First-principles data

[RPBE + transition-state theory with r²SCAN vibrations] Ni₂Si in #62, 0.2 at% Si above stoichiometry (remark: the same calculation in r2SCAN missed its lab check on diffusion in compounds; a lower path may exist): -d ln D/d(1/k_BT) at 300 °C, D being the net-transport (not tracer) diffusivity of Ni along b = 0.84 eV, lg D of Ni parallel to b at 100 °C, mass-transport diffusivity rather than tracer diffusivity, D in cm² s⁻¹ = -15.6, lg D of Ni parallel to b at 300 °C, mass-transport diffusivity rather than tracer diffusivity, D in cm² s⁻¹ = -11.5, lg D of Ni parallel to b at 400 °C, mass-transport diffusivity rather than tracer diffusivity, D in cm² s⁻¹ = -10.4